YTlS2 (R-3m): theory against experiment

Lattice constant c: measured: 22.47 Å (alpha-NaFeO2 type) | calculated: DFT-PBEsol 22.11 Å; DFT-r2SCAN 22.5 Å; DFT-PBE 22.53 Å
Lattice constant a: measured: 4.04 Å (alpha-NaFeO2 type) | calculated: DFT-PBE 4.029 Å; DFT-PBEsol 3.961 Å; DFT-r2SCAN 4.018 Å